[r2SCAN with HSE06 band edges] yttrium orthoaluminate (YAlO3) (Pnma), point defect Y_i: (0/1-) level relative to the valence band maximum = 6.55 eV, (0/1-) level's depth below the conduction band minimum = 0.81 eV, (1-/2-) level relative to the valence band maximum = 6.82 eV, (1-/2-) level's depth below the conduction band minimum = 0.54 eV, (2-/3-) level relative to the valence band maximum = 7.18 eV, (2-/3-) level's depth below the conduction band minimum = 0.18 eV
[HSE06] In3AsSe6 (P-1), point defect V_Se, on the 2i (0.26, 0.95, 0.09) site (remark: further charges may be stable): (2+/0) level relative to the valence band maximum = 0.98 eV, (2+/0) level's depth below the conduction band minimum = 0.43 eV
[HSE06] ordered Mg0.5Cd0.25Zn0.25O (I-42m), point defect Tb_Cd (remark: further charges may be stable; 4f levels left out): (1+/0) level relative to the valence band maximum = 2.92 eV, (1+/0) level's depth below the conduction band minimum = 0.07 eV
[HSE06] AgMgGaSe3 (Cm), Sr on Ag's site: (1+/0) level relative to the valence band maximum = 1.27 eV, (1+/0) level's depth below the conduction band minimum = 0.03 eV
[r2SCAN with HSE06 band edges] SrSc2F8 (strontium scandium fluoride) (C2/m), point defect Li_Sr (remark: further charges may be stable): (0/1-) level relative to the valence band maximum = 2.68 eV, (0/1-) level's depth below the conduction band minimum = 5.42 eV
[r²SCAN] alpha-quartz germanium dioxide, point defect P_Ge (remark: the host may rearrange around P_Ge(-1)): (1+/1-) level relative to the valence band maximum = 4.36 eV
[r2SCAN with HSE06 band edges] Ba3In2O6 (I4/mmm), K on Ba's site, site 4e at 0 0 0.18 (remark: further charges may be stable): (0/1-) level relative to the valence band maximum = 0.41 eV, (0/1-) level's depth below the conduction band minimum = 1.69 eV
[HSE06] chalcopyrite silver gallium selenide, point defect Se_i: (1+/0) level relative to the valence band maximum = 0.23 eV, (1+/0) level's depth below the conduction band minimum = 1.21 eV
[HSE06] Na2LuMoO8P (Ibca), point defect Mg_Na (remark: further charges may be stable): (1+/0) level relative to the valence band maximum = 4.42 eV, (1+/0) level's depth below the conduction band minimum = 1.29 eV
[r2SCAN+rVV10 with HSE06 band edges] ordered GaSb0.25As0.75 (P-43m), point defect V_Ga (remark: further charges may be stable): (1+/1-) level relative to the valence band maximum = 0.11 eV, (1+/1-) level's depth below the conduction band minimum = 0.72 eV, (1-/2-) level relative to the valence band maximum = 0.45 eV, (1-/2-) level's depth below the conduction band minimum = 0.38 eV, (2-/3-) level relative to the valence band maximum = 0.82 eV, (2-/3-) level's depth below the conduction band minimum = 0.01 eV
[PBE0] cubic indium oxide, nearest-neighbor W_In–C_O pair (remark: the host may rearrange around C_O–W_In(+8); C_O–W_In(+8) may not be converged; C_O–W_In(+7) has rearranged away from the named sites; the host may rearrange around C_O–W_In(+7); C_O–W_In(+7) may not be converged; a level of C_O–W_In may be missing): (8+/7+) level relative to the valence band maximum = 0.67 eV
[HSE06] Bi2S6O21 (P-1), point defect N_O, on the 2i (0.27, 0.72, 0.44) site: (1+/0) level relative to the valence band maximum = 0.85 eV, (1+/0) level's depth below the conduction band minimum = 5.17 eV, (0/1-) level relative to the valence band maximum = 1.90 eV, (0/1-) level's depth below the conduction band minimum = 4.12 eV
[HSE06] CaGe2O5 (Pbam), N on O's site, site 4h at 0.16 0.07 0.5 (remark: further charges may be stable): (0/1-) level relative to the valence band maximum = 2.53 eV, (0/1-) level's depth below the conduction band minimum = 2.34 eV
[DD-RSH-CAM] ordered Hf0.875Zr0.125O2 (P1), point defect Hf_i: (4+/3+) level relative to the valence band maximum = 4.63 eV, (4+/3+) level's depth below the conduction band minimum = 2.32 eV
[HSE06] InAl2Sb3 (indium aluminum antimonide) (Cc), point defect Sb_Al, Wyck. 4a, frac. coords. 0.0 0.42 1.0: (2+/1+) level relative to the valence band maximum = 0.60 eV, (2+/1+) level's depth below the conduction band minimum = 1.02 eV, (1+/0) level relative to the valence band maximum = 1.00 eV, (1+/0) level's depth below the conduction band minimum = 0.62 eV, (0/1-) level relative to the valence band maximum = 1.54 eV, (0/1-) level's depth below the conduction band minimum = 0.08 eV
[HSE06] Sr3AlAs3 (strontium aluminum arsenide) (Cmce), point defect V_Al (remark: further charges may be stable): (3+/1+) level relative to the valence band maximum = 0.29 eV, (3+/1+) level's depth below the conduction band minimum = 1.30 eV, (1+/2-) level relative to the valence band maximum = 0.58 eV, (1+/2-) level's depth below the conduction band minimum = 1.00 eV, (2-/3-) level relative to the valence band maximum = 0.69 eV, (2-/3-) level's depth below the conduction band minimum = 0.90 eV